First-principles data

HSE06 run on Sr2ZrAlO6 in Fm-3m, cubic finished: calculated band-gap energy = 0.00 eV